DFT results

hexagonal PtCo$_{4}$V (P6/mmm, #191) by DFT (r2SCAN) => d ln M/d ln V 1.16, inverse volume compressibility 196 GPa
Cu2GaSbS4 (Pmn21) by hybrid DFT (HSE06) => calculated band-gap energy 1.3 eV